DFT results

a-InGaZnO4 (low density, 4.75 g/cc), In atom (neighbours O at 2.05, 2.11, 2.19, 2.23 and 2.34 Å; H at 2.13 Å; nearest metal Zn at 3.01 Å; 2.13 Å from the defect) at an O vacancy holding one H (charge 0; as H on metal; the missing O was bonded to 2 In and 1 Zn; nearest metals In at 2.1 Å, Zn at 2.2 Å, In at 2.4 Å, Ga at 3.1 Å and Ga at 3.8 Å) by HSE06 on r2SCAN geometries (remark: not checked against measurements; a learned potential made the glass; it may ionize in a larger cell; this method's Ga and In couplings were 30 to 70% too small in two measured radicals; the isotropic part lacks core polarization; this form is never the stable one in HSE06) => a_iso(¹¹⁵In) 152 MHz, A_min(¹¹⁵In) (hyperfine principal value of smallest magnitude) 145 MHz, intermediate-magnitude principal value of the ¹¹⁵In hyperfine tensor 145 MHz, ¹¹⁵In HFCC (largest-magnitude principal component) 167 MHz